{"compound": "WZr15N16", "space_group": "P-3m1, no. 164", "method": "r2SCAN", "heat of formation [eV atom⁻¹]": -1.81}
{"compound": "Hf7Sc6SrN14", "space_group": "R-3, no. 148", "method": "r2SCAN", "heat of formation [eV atom⁻¹]": -1.99}
{"compound": "TiBe4N4", "space_group": "C2/c, no. 15", "method": "r2SCAN", "crystallographic density Dx [g/cm³]": 3.27, "formation energy ΔEcp relative to the most competing phases [meV per atom]": 106, "E_coh per atom [eV atom⁻¹]": 5.58}
{"compound": "Nb5Ge3B", "space_group": "Pnma, no. 62", "system": "(031) slab", "method": "r2SCAN", "surface energy σ [J/m2]": 1.78}
{"compound": "α-Hg3S2Cl2", "method": "r2SCAN+rVV10", "crystallographic density Dx [g/cm³]": 6.84, "formation energy ΔEcp relative to the most competing phases [meV per atom]": -60, "E_coh per atom [eV atom⁻¹]": 2.11, "experiment": "density = 6.9 g/cm³ (α (corderoite), body-centred cubic, from X-ray cell)"}
{"compound": "Li2BaSrSb2", "space_group": "Pmc21", "method": "r2SCAN", "heat of formation [eV atom⁻¹]": -1.13}
{"compound": "Ce6SrO12", "space_group": "R-3, no. 148", "method": "r2SCAN", "weighted surface energy of the Wulff shape [J/m2]": 0.78, "percentage of total facet area from the dominant form in the equilibrium morphology [%]": 64, "flatness of the Wulff polyhedron": 1, "elongation of the equilibrium crystal shape": 1.01, "Wadell sphericity of the Wulff polyhedron": 0.88, "formation energy of a 5 nm nanoparticle [eV atom⁻¹]": -3.534}
{"compound": "SnIr2Te", "space_group": "P-6m2, no. 187", "system": "(20-21) slab", "method": "r2SCAN", "surface energy σ [J/m2]": 1.02}
{"compound": "Ba4Mn3ThP8O32", "space_group": "C2/m, no. 12", "system": "(11-1) slab", "method": "r2SCAN+U", "surface energy σ [J/m2]": 0.64}
{"compound": "CdY16Si11", "space_group": "P-4, no. 81", "method": "r2SCAN", "rigidity modulus [GPa]": 42, "Young's modulus E [GPa]": 105}
{"compound": "Be2Zn2CdS5", "space_group": "C2, no. 5", "method": "r2SCAN+rVV10", "cell volume per atom [Å³ per atom]": 18.1}
{"compound": "In2TlMg3Ca3Si3SbAs2", "space_group": "P31m, no. 157", "method": "r2SCAN", "cell volume per atom [Å³ per atom]": 24.8}
{"compound": "Ta2MnCu3Cs6Se4S8", "space_group": "Fddd, no. 70", "method": "r2SCAN", "bulk elastic modulus [GPa]": 18}
{"compound": "Ni8Fe7Si8", "space_group": "F-43m, no. 216", "method": "r2SCAN", "calculated energy gap [eV]": 0.00}
{"compound": "Al2GaScO6", "space_group": "Pna21, no. 33", "method": "r2SCAN", "bulk elastic modulus [GPa]": 174}
{"compound": "NiIrSi4", "space_group": "P4/mmm", "method": "r2SCAN", "magnetic moment per atom [Bohr magnetons per atom]": 0.00}